Simulation summary

When AuSb2Sn2 in C222 (-2.25% axial strain in the [100] direction) is calculated with DFT-PBEsol, the average DOS within approximately ±0.2 eV of the Fermi level is 0.484 states/eV per atom, the ΔE vs. the undeformed cell is 2.041 meV atom⁻¹ and the uniaxial stress (tension positive) is -1.244 GPa.
We ran DFT-PBE on Fe2Ni2Pt in Cm (+3% equibiaxial strain in (001)) and found that its average DOS within approximately ±0.2 eV of the Fermi level is 0.927 states/eV per atom, its electron spin polarization in an energy window around E_F is -63.58 % and its maximum local spin moment is 2.804 μB.
We ran DFT-PBE on Ni3PtSi2 in P-3m1 and found that its average DOS within approximately ±0.2 eV of the Fermi level is 0.555 states/eV per atom.
When CaPd5 in P6/mmm (+2.25% [11-20]/[0001] shear strain) is calculated with rVV10, the average DOS within approximately ±0.2 eV of the Fermi level is 0.943 states/eV per atom, the ΔE vs. the undeformed cell is 1.384 meV atom⁻¹ and the shear stress is 1.044 GPa.
When Ga4N3P in P-6m2 is calculated with PBE+D3(BJ) (remark: doubtful), the average DOS within approximately ±0.2 eV of the Fermi level is 0.020 states/eV per atom.
When a nanosheet of NbSeTe is calculated with DFT-r2SCAN, the average DOS within approximately ±0.2 eV of the Fermi level is 0.987 states/eV per atom.
We ran DFT-r2SCAN on Hf2MoNbN4 in P-6m2 and found that its average DOS within approximately ±0.2 eV of the Fermi level is 0.404 states/eV per atom.
We ran rSCAN on RuNiAl2 in P4/mmm and found that its average DOS within approximately ±0.2 eV of the Fermi level is 0.329 states/eV per atom and its mean magnitude of the group velocity on the Fermi surface is 5.580 10⁵ m/s.